Calculated properties

Crystal & Symmetry & Theory & Result & experimental value \\
\hline
Hf13 Mg5 N16 & P2/m, no. 10 & DFT (r2SCAN) & crystal density 10.78 g/cm^3; formation energy with respect to competing phases 47 meV per atom; energy of cohesion 6.63 eV per atom; Fermi-level density of states 0.15 per eV per atom & - \\
Cl6 Nb2 Zr1 & P-1, no. 2 & r2SCAN+rVV10 & crystal density 4.07 g/cm^3; formation energy with respect to competing phases 35 meV per atom; energy of cohesion 4.70 eV per atom & - \\
O6 Rb2 Sr1 Xe1 & Fm-3m, no. 225 & DFT (r2SCAN) & crystal density 5.04 g/cm^3; formation energy with respect to competing phases 203 meV per atom; energy of cohesion 3.03 eV per atom & - \\
Sb1 Sc3 Te3 & P-3, no. 147 & r2SCAN+rVV10 & crystal density 5.34 g/cm^3; formation energy with respect to competing phases 4 meV per atom; energy of cohesion 4.63 eV per atom; Fermi-level density of states 0.09 per eV per atom & - \\
HfTaN3 & R-3 & DFT (r2SCAN) & crystal density 11.08 g/cm^3; energy of cohesion 7.25 eV per atom & - \\
Cu1 Li2 Sb1 Se4 & I-42m, no. 121 & DFT (PBEsol) & crystal density 4.56 g/cm^3; formation energy with respect to competing phases 77 meV per atom & - \\
Bi1 O6 Sb1 Sr1 & P312, no. 149 & DFT (r2SCAN) & crystal density 6.22 g/cm^3; formation energy with respect to competing phases 15 meV per atom; energy of cohesion 4.41 eV per atom & - \\
C1 Hf1 O2 Sc2 & P63/mmc, no. 194 & DFT (LDA) & crystal density 7.73 g/cm^3; formation energy with respect to competing phases 248 meV per atom; Fermi-level density of states 0.08 per eV per atom & - \\
ordered AlSe0.5S0.5 & R3m, no. 160 & DFT (r2SCAN) & crystal density 2.82 g/cm^3; formation energy with respect to competing phases 25 meV per atom; energy of cohesion 4.08 eV per atom & - \\
B3 Nb2 Sb1 & Imma, no. 74 & DFT (r2SCAN) & crystal density 6.85 g/cm^3; formation energy with respect to competing phases 89 meV per atom; energy of cohesion 6.26 eV per atom; Fermi-level density of states 0.24 per eV per atom & - \\
Be1 N1 Na1 & Cmce, no. 64 & DFT (r2SCAN) & crystal density 2.36 g/cm^3; formation energy with respect to competing phases -46 meV per atom; energy of cohesion 3.97 eV per atom & - \\
Li3Bi(C6H4O3N)4·4H2O & P1, no. 1 & r2SCAN+D4 & crystal density 2.01 g/cm^3 & - \\
Ag16 Ga1 Gd1 In14 S16 Se16 & P1, no. 1 & r2SCAN+rVV10 & crystal density 5.39 g/cm^3; formation energy with respect to competing phases 27 meV per atom; energy of cohesion 3.50 eV per atom & - \\
scandium(III) selenide & Fddd, no. 70 & DFT (r2SCAN) & crystal density 4.48 g/cm^3; formation energy with respect to competing phases -100 meV per atom; energy of cohesion 5.10 eV per atom & density 4.55 g/cm³ (Sc2S3 type, orthorhombic, 298 K), cohesive energy 4.91 eV per atom (heats of formation) \\
Ba1 Cu2 O4 & P4/mbm, no. 127 & r2SCAN+U & crystal density 4.90 g/cm^3; formation energy with respect to competing phases 69 meV per atom & - \\
O5 Si2 Zn1 & P2/c, no. 13 & r2SCAN+rVV10 & crystal density 2.92 g/cm^3; formation energy with respect to competing phases 51 meV per atom; energy of cohesion 5.86 eV per atom & - \\
Cd2 Cu3 Ga1 & R-3m, no. 166 & DFT (r2SCAN) & crystal density 9.06 g/cm^3; formation energy with respect to competing phases -13 meV per atom; energy of cohesion 2.86 eV per atom; Fermi-level density of states 0.23 per eV per atom & - \\
Cs2LiWAsSe3 & Cc & DFT (r2SCAN) & crystal density 4.54 g/cm^3; energy of cohesion 3.61 eV per atom & - \\
As15 Bi1 Ga16 & P-4m2, no. 115 & r2SCANh & crystal density 5.50 g/cm^3; formation energy with respect to competing phases 17 meV per atom & - \\
Bi14SnTcAs8S12 & P3m1 & r2SCAN+rVV10 & crystal density 7.33 g/cm^3; formation energy with respect to competing phases 104 meV per atom; energy of cohesion 3.17 eV per atom & - \\
Ba3O2(O2) & I4mm & DFT (r2SCAN) & crystal density 5.64 g/cm^3; energy of cohesion 4.94 eV per atom & - \\
GdCuHg22Cd8S32 & P-42m & r2SCAN+rVV10 & crystal density 6.72 g/cm^3; formation energy with respect to competing phases 53 meV per atom; energy of cohesion 2.50 eV per atom & - \\
CaTb2Al2GeTe8 & P21/m & r2SCAN+rVV10 & crystal density 5.28 g/cm^3; formation energy with respect to competing phases 31 meV per atom & - \\
O48 Pt1 Sr15 Ti16 & I4mm, no. 107 & DFT (r2SCAN) & crystal density 5.23 g/cm^3; formation energy with respect to competing phases 19 meV per atom; energy of cohesion 6.40 eV per atom & - \\
Ru3 Zn1 & P-3m1, no. 164 & DFT (r2SCAN) & crystal density 11.26 g/cm^3; energy of cohesion 5.10 eV per atom; Fermi-level density of states 0.761 per eV per atom & - \\
Pb1 Pt1 Tl1 & F-43m, no. 216 & DFT (r2SCAN) & crystal density 13.39 g/cm^3; formation energy with respect to competing phases 10 meV per atom; energy of cohesion 3.72 eV per atom; Fermi-level density of states 0.38 per eV per atom & - \\
GeSb4Se7 & P-3m1 & vdW-DF-cx & crystal density 5.99 g/cm^3; formation energy with respect to competing phases -3 meV per atom; Fermi-level density of states 0.00 per eV per atom & - \\
MgBeF4 & Cmcm & DFT (r2SCAN) & crystal density 2.87 g/cm^3; formation energy with respect to competing phases 35 meV per atom; energy of cohesion 5.14 eV per atom & - \\
As1 In1 O6 Si1 & P312, no. 149 & DFT (r2SCAN) & crystal density 5.81 g/cm^3; formation energy with respect to competing phases 21 meV per atom; energy of cohesion 5.05 eV per atom & - \\
Be1 Ge48 Ti47 & Pm, no. 6 & DFT (r2SCAN) & crystal density 6.23 g/cm^3; formation energy with respect to competing phases 54 meV per atom; energy of cohesion 4.87 eV per atom; Fermi-level density of states 0.29 per eV per atom & - \\
RaSc8As4Se6 & P2/m & DFT (r2SCAN) & crystal density 4.97 g/cm^3; formation energy with respect to competing phases 29 meV per atom; energy of cohesion 5.00 eV per atom; Fermi-level density of states 0.28 per eV per atom & - \\
Y6AuTe5 & P-3m1 & r2SCAN+D4 & crystal density 6.63 g/cm^3; formation energy with respect to competing phases 66 meV per atom; Fermi-level density of states 0.52 per eV per atom & - \\